Computed values

crystal; symmetry; case; method; result
LaYGeSe; R3m; -; DFT-PBEsol; "elastic constant C13 50.97 GPa; elastic constant C33 104.7 GPa; elastic constant C44 57.58 GPa; Poisson's ratio (Voigt–Reuss–Hill average) 0.274; polycrystalline P-wave velocity 4.402 km s⁻¹; S-wave velocity of the polycrystalline material 2.454 km s⁻¹"
Cd4GeSiO8; P2/m; neutral Si-on-Cd antisite (site 1 of 2), 28-atom cell; DFT-HSE06; "computed widest band gap in the vicinity of the Fermi level 1.862 eV; computed HOMO-LUMO gap 0.000 eV"
MgLa2Co2; Immm, orthorhombic; -; DFT (LDA); DOS within ~0.2 eV of E_F 0.804 states/eV per atom
Hf3ZrPd2; P4mm, tetragonal; (110) surface plane, slab thickness = 9.3 Å; N12-SX; DOS within ~0.2 eV of E_F 0.406 states/eV per atom